Calculated properties

| Formula | Space group | Case | Functional | Remark | Nuclear quadrupole coupling constant e²qQ/h of ⁶¹Ni [MHz] | η$_Q$ |
|---|---|---|---|---|---|---|
| Si2N2O | Cmc21 | Ni on Si's site, charge +1, spin 5/2, about C1 symmetry, nucleus: Ni with 1 O at 1.75 Å and 3 N at 1.85 to 1.89 Å, part of the defect and with the most spin | HSE06 | not checked against measurements; the sign means little, as η is near 1 | -15.3 | 0.96 |